Computed values

With one-shot HSE06 on r2SCAN+rVV10 orbitals and geometries, we obtain for an unsupported (111) nanosheet comprising 6 cationic layers of orthorhombic Pca21-HfO2 (polar axis along c, 1×2 supercell (90 Å²) with 2 OH⁻ adsorbed on the positive surface and 2 H⁺ on the negative surface, 2 La substituting for Hf and 1 oxygen vacancy, dopants in the outermost cation layer of the negative polar surface) (remark: the same calculation in r2SCAN+rVV10 missed its lab check; includes a lasting rearrangement of the host) an energy change on moving La from the middle of the film to the given site (negative if favorable) of -1.803 eV per La.

Calculations on a free-standing (001) film of 6 cation layers cut from polar orthorhombic (Pca21) ZrO2 (polar axis c, 1×2 cell, with 2 × (OH⁻ added on the positive face and H⁺ added on the negative face), doped with 2 La for Zr and 1 O vacancy per 53 Å² cell, dopants in the outermost cation layer at the polarization's negative face) with PBEsol on r2SCAN+rVV10 geometries (remark: the same calculation in r2SCAN+rVV10 missed its lab check; the doped film is only metastable with the dopants in the middle; includes a rearrangement of a face with the dopants in the middle) yield an energy change on moving La from the middle of the film to the given site (negative if favorable) of -0.682 eV per La.

With r2SCAN+rVV10, we obtain for an unsupported (111) nanosheet comprising 6 cationic layers of orthorhombic Pca21-Hf0.5Zr0.5O2 (P along c, Hf/Zr alternating planes, 1×2, +P face capped with 2 OH⁻ and −P face with 2 H⁺, 2×La_Hf and 1×V_O per 91 Å² cell, dopants in the topmost cation layer at the H⁺-capped −P face) (remark: this method missed its lab check; includes a lasting rearrangement of the host) an energy change on moving La from the middle of the film to the given site (negative if favorable) of -1.866 eV per La.